* bare Ru(0001) slab, HfCl4 adsorbed on a full inhibitor layer of iodoethane (bound by EtI → C2H4* + I* + ½ H2; 2.5 per nm²), less one molecule per cell,, 1.57 nm² cell: r2SCAN+rVV10 (remark: not checked against measurements) molecular E_ads, negative for exothermic adsorption -2.79 eV
* bare Cu(111), reaction [C2H5O]* + Hf(MeCp)2Me(OMe) → Me* + [C2H5O]Hf(MeCp)2(OMe) (Hf(MeCp)2Me(OMe) = methoxo(methyl)bis(methylcyclopentadienyl)hafnium) at a full inhibitor layer of ethanol (bound by EtOH → C2H5O* + ½ H2; 4.7 per nm²), 1.48 nm² cell, gas at 10 Pa: transition-state theory on r2SCAN+rVV10 (remark: not checked against measurements; an unconfirmed saddle; with estimated vibrations) Arrhenius activation energy E_a with the adsorbed state as initial state, T = 250 °C 1.25 eV, log₁₀ of the Arrhenius prefactor for the surface reaction starting from the adsorbed state, in s⁻¹, at 250 °C 12.7, log10 of the first-order rate constant for reaction of the adsorbed species, in s⁻¹, at 250 °C 0.7, log10(k_rev/s⁻¹) at 250 °C -5.1, log10 of the reactive sticking coefficient at 250 °C -13.0
* aluminum and tantalum co-doped ZrO2, monoclinic P21/c polymorph, 6.25% and 6.25% of cation sites respectively, clamped to the polar phase's (001) plane at +2% biaxial strain, in its own lowest orientation, one quasi-random Zr28Al2Ta2O64 cell: LDA (remark: not checked against measurements) calculated E_gap (counting any defect levels) 3.5 eV
* electron-impact ion-pair formation from gas-phase P(CF3) giving CF3⁺ + P⁻: PBE0-D3(BJ)//ωB97X-D3(BJ) (remark: not checked against measurements) thermochemical threshold at 0 K 10.92 eV
* amorphous InGaZnO4 of low density (4.75 g/cm³), H atom (neighbours Zn at 1.68 Å (which has 3 O), In at 1.90 Å (5 O); nearest O at 2.69 and 2.79 Å) at interstitial H (charge -1; as H on metal; nearest metals Zn at 1.7 Å, In at 1.9 Å, In at 3.4 Å, Zn at 3.5 Å and Ga at 3.5 Å): r2SCAN (remark: such values missed their lab check, which had only other elements; a learned potential made the glass; usually not the lowest form at this charge; includes a lasting rearrangement of the glass) C_Q (e²qQ/h) of ²H 0.055 MHz, asymmetry parameter of the nuclear quadrupole interaction 0.48
* amorphous In2O3, O atom (bonded to 3 In; 2.42 Å from the defect) at interstitial H (charge +1; as a hydroxyl; nearest metals In at 2.5 Å, In at 2.6 Å, In at 2.7 Å, In at 2.8 Å and In at 3.0 Å): LAK on r2SCAN geometries (remark: such values missed their lab check; a learned potential made the glass) ¹⁷O quadrupolar coupling constant C_Q 4.78 MHz
* one Li atom on free-standing monolayer 1T-TiS2 with one S vacancy in the upper face, where it lands from above: r2SCAN+rVV10 (remark: this method missed its lab check) Δz from the sheet mid-plane (positive upward) 2.79 Å
* β-Si3N4(0001) with 6.0 OH and 6.0 NH per nm², reaction O-H* + RuO4 → O-RuO3(OH)*, 1.50 nm² cell, gas at 10 Pa: transition-state theory on optB88-vdW//r2SCAN+rVV10 (remark: r2SCAN+rVV10 missed its lab check on sticking probabilities; the product can fall back, so it assumes a further step that takes 1 s; the slab has a lower form) log₁₀ of the net reaction rate per surface site (s⁻¹) at 150 °C, side reactions ignored -18.7, log₁₀ of the net reaction rate per surface site (s⁻¹) at 250 °C, side reactions ignored -17.5, log₁₀ of the net reaction rate per surface site (s⁻¹) at 350 °C, side reactions ignored -16.6, log₁₀ of the net reaction rate per surface site (s⁻¹) at 450 °C, side reactions ignored -16.0
* m-Hf0.5Zr0.5O2 (010) slab in vacuum (P21/c, 6 cation layers), Hf and Zr in alternate planes, with 1 × (O added as a peroxide) on each face per 27 Å² cell: one-shot HSE06 on r2SCAN+rVV10 orbitals and geometries (remark: not checked against measurements; the k-mesh can miss a band edge) ionisation energy (mean of both faces) 8.89 eV, electron affinity averaged over both surfaces 3.58 eV, calculated E_gap (counting any surface states) 5.3 eV
* CH3CCH3_ads → CH3CCH2_ads + H_ads on silicon-terminated TiSi2(111) with the C54 structure: RPBE//rev-vdW-DF2 activation energy from the adsorbed reactant 0.54 eV
* one added water molecule (whole or as two hydroxyls) in amorphous In-Zn oxide (In:Zn = 1:3), at a site beside a void where it rests at charge 0 as two hydroxyls, with O bonded to Zn at 1.95 Å, Zn at 2.09 Å, Zn at 2.13 Å, and O bonded to Zn at 2.01 Å, In at 2.19 Å, Zn at 2.46 Å, Fermi level at the conduction band minimum, against water vapour: DD-PBE0 (remark: a learned potential made the glass; not checked against measurements, and a related check on crystals missed; without dispersion; one site in one model; includes a lasting rearrangement of the glass) formation energy in charge state 0 -0.57 eV
* elementary step CH3C* + * → CH3* + C* on Rh(211): harmonic transition-state theory on r2SCAN+rVV10//rev-vdW-DF2 (remark: the same calculation in rev-vdW-DF2 missed its lab check on barriers; the slab's lower magnetic state isn't used) log10(k_f/s⁻¹) at 200 °C 0.8, log10(k_f/s⁻¹) at 300 °C 3.0, log10(k_f/s⁻¹) at 400 °C 4.5, log10 of the reverse rate constant in s⁻¹ at 300 °C, per site at unit coverages 0.9
* gas-phase dissociative electron attachment e⁻ + GeMe4 → GeMe3 + CH3⁻: r2SCAN-D4//ωB97X-D3(BJ) (remark: not checked against measurements) thermochemical threshold at 0 K 3.30 eV
* adlayer of IrCp on Al/Ir-terminated IrAl(110), 1.79 nm² cell: rev-vdW-DF2 Φ at 3.9 adsorbates per nm² 3.64 eV, average net Bader charge on each adsorbate at 3.9 nm^-2 -0.55 e, Φ at 4.5 adsorbates per nm² 3.88 eV, average net Bader charge on each adsorbate at 4.5 nm^-2 -0.53 e, Φ at 5.0 adsorbates per nm² 3.98 eV, average net Bader charge on each adsorbate at 5.0 nm^-2 -0.61 e
* fluorinated β-phase Ga2O3(010) with 11.6 F per square nanometre, reaction Ga(OH)* + 2 F* → Ga vacancy + GaF2(OH)(g) at a top Ga atom (originally bonded to 3 F and 2 O), 1.37 nm² cell: RPBE//r2SCAN+rVV10 (remark: not checked against measurements; the surface is metastable, as it has a lower form) energy to desorb the etch product 2.42 eV
* aqueous conversion of [Sb(C5H7O2)(OH)2] (seesaw, singlet, ligand bound by 2 carbonyl O) to [Sb(C5H7O2)(OH)2(H2O)] (square pyramidal, singlet, ligand bound by 2 carbonyl O), balanced by liquid water; ligand, in any protonation state: acetylacetonate: r2SCAN-D4/SMD//B3LYP-D4 with no outer waters (remark: not checked against measurements) standard Gibbs energy difference (products − reactants) at 25 °C 13.2 kJ/mol
* α-quartz silicon(IV) oxide, complex of an oxygen-site vacancy and zirconium on the silicon site (VO–ZrSi), charge +2, atom: O with 1 Si at 1.62 Å and 1 Zr at 1.94 Å, 1.9 Å from the defect: PBEsol ΔSCF on r2SCAN geometries (remark: such values missed their lab check; an unsure alignment) O 1s binding energy shift with respect to the pristine bulk 0.43 eV
* interstitial H near the interface of Al2O3 on As-terminated In0.5Ga0.5As(001), 0.3 Å into the amorphous Al2O3 from interface 2, the lower As-terminated (001) face of In0.5Ga0.5As against Al2O3, bonded to 1 O at charge +1, bonded to 2 Al at charge -1: TASK (remark: one site in one model; includes a wider rearrangement of the stack; the H stays a proton, with its electrons on the stack's own atoms; its depth differs with its charge; the same calculation in HSE06 missed its lab check) effective U for charge state 0 -1.13 eV
* Mo2N in I41/amd, randomly placed Mo vacancies, 12.0 per 100 lattice sites, or 18% of the Mo sites: PBEsol (remark: the perfect host distorts too; even the perfect host changes shape in PBEsol, so it may not keep this structure) electronic density of states at the Fermi energy, N(E_F) 0.53 states/(eV atom)
* gas-phase abstraction Ru(EtCp)(dmpd) + CH3 → Ru(cyclo[C(CHCH3)CHCHCHCH])(dmpd) + CH4, dmpd: 2,4-dimethylpentadienyl: r2SCAN-D4//ωB97X-D3(BJ) (remark: the same calculation in ωB97M-V missed its lab check on activation energies) ΔH‡ (298 K, doublet path, vs. separated reactants) 21.9 kJ/mol
* diamond cubic Si in Fd-3m, B on Si's site next to Zn on Si's site, charge 0, spin 1/2, about Cs symmetry, nucleus: Si with 4 Si at 2.36 to 2.37 Å, 3.81 Å from the atom with the most spin, mean of 2 alike, the lower in isotropic coupling's size of 2 such: HSE06 (remark: the ground state is unsure; probably depends on the cell's size; the isotropic part lacks core polarization) ²⁹Si principal hyperfine coupling constant (smallest in magnitude) -3.19 MHz, middle principal silicon-29 HFC value by magnitude -3.32 MHz, ²⁹Si A-tensor eigenvalue of greatest magnitude -12.5 MHz
* amorphous Ga-Zn-O with Ga:Zn = 1:1, O atom (neighbours Ga at 1.82 Å (which has 4 O), Ga at 1.83 Å (4 O), Ga at 2.19 Å (5 O); 2.4 Å from the defect) at interstitial H (charge -1; as H on metal; nearest metals Ga at 1.6 Å, Ga at 2.2 Å, Ga at 3.0 Å, Zn at 3.1 Å and Zn at 3.3 Å): r2SCAN (remark: such values missed their lab check; a learned potential made the glass; usually not the lowest form at this charge) ¹⁷O quadrupolar coupling constant C_Q 4.80 MHz, asymmetry parameter of the nuclear quadrupole interaction 0.84
* one Rh atom on substrate-free monolayer 1H-MoTe2 with one vacant Mo site: r2SCAN+rVV10 (remark: not checked against measurements; leaving the opening costs more) cross-layer diffusion barrier from the global-minimum site 4.30 eV
* one Pt atom on free-standing pristine monolayer 1H-MoTe2: HSE06+rVV10 on r2SCAN+rVV10 geometries (remark: not checked against measurements; a trap on the path costs more to leave) E_b for penetration through the sheet, from the landing site 0.99 eV
* reaction Mo(cyclo[CCHCHCHCHCH])* → Mo* + cyclo[CCHCHCHCHCH]* on Mo(321) precovered with 7.2 C per nm², 1.11 nm² cell: optB88-vdW//rev-vdW-DF2 (remark: the same calculation in rev-vdW-DF2 missed its lab check on clean surfaces' barriers; the barrier may be far too high, as the path may not begin at the reactant's lowest pose; the surface itself rearranges) ΔE_a,app (covered − clean), with gas-phase reference states -0.43 eV
* third intermediate in the aqueous cleavage of the Zr-O bond of ZrF3-OZr(OH)3 (a cluster model of ZrO2) by H3PO4, 3 further explicit waters, etchant at 1 mol/L, a path on which the metal first binds the new group; at this point: with the bond whole and a new group other than water on the metal: B3LYP-D4/C-PCM d(Zr–O) for the bond to the leaving group 2.158 Å
* Co(CO) on Co/Si-terminated CoSi(100) in the presence of preadsorbed silicon (13.7 × 10¹⁴ atoms/cm²), 1.17 nm² cell: RPBE//rev-vdW-DF2 (remark: the same calculation in rev-vdW-DF2 missed its lab check on clean surfaces) formation energy referenced to solid Co and gas-phase CH4, H2O and H2 0.93 eV, adsorption energy penalty vs. the clean surface (positive = weaker binding) -1.04 eV
* gas-phase ion-pair formation e⁻ + BMeBr2 → BBr2⁺ + CH3⁻ + e⁻: ωB97M-V//ωB97X-D3(BJ) (remark: not checked against measurements) thermochemical threshold at 0 K 11.53 eV
* gaseous SbO2Br, name: bromodioxoantimony: B2GP-PLYP-D3(BJ)//ωB97X-D3(BJ) (remark: not checked against measurements) vertical ionization energy 11.30 eV, adiabatic ionization energy 10.77 eV, electron affinity (vertical) 1.99 eV, electron affinity E(optimized neutral) − E(optimized anion) 3.30 eV, vertical detachment energy of the anion 4.70 eV
* TaI5 + HCOOH → Ta(HCOO)I4 + HI (gas-phase protonolysis): ωB97X-D3(BJ) reaction entropy change ΔS at 298 K and a pressure of 1 bar -21.4 J/(mol K), ΣZPE(products) − ΣZPE(reactants) -12.7 kJ/mol
* baddeleyite-type hafnium(IV) oxide, strontium on the hafnium site (SrHf), net spin 1 μB at charge -1 and 0 μB at charge -2: HSE06 + one-dimensional multiphonon theory (remark: one charge is never the lowest (negative U); the host also self-traps holes; from an extrapolated curve; near or past the s-wave limit, so it only shows fast capture; such values missed their lab check badly, and real capture can be far faster) direct multiphonon hole capture cross-section at 300 K, charge state -2 5.5e-14 cm², direct multiphonon hole capture cross-section at 150 K, charge state -2 1.2e-13 cm², direct multiphonon hole capture cross-section at 450 K, charge state -2 3.2e-14 cm², direct multiphonon rate coefficient for hole capture at T = 300 K into the defect with initial charge q = -2 3.6e-07 cm³/s, apparent activation energy E_σ for hole capture at charge -2, from the cross-section near 300 K -0.03 eV
* reaction SiN(CH3)2* → N(CH3)2* + Si* on Si-terminated HfSi(210) (axes b < c < a): harmonic transition-state theory on optB88-vdW//rev-vdW-DF2 (remark: the same calculation in rev-vdW-DF2 missed its lab check on barriers) log10(k_f/s⁻¹) at 200 °C 5.1, log10(k_f/s⁻¹) at 300 °C 6.6, log10(k_f/s⁻¹) at 400 °C 7.7, log10 of the reverse rate constant in s⁻¹ at 300 °C, per site at unit coverages 7.8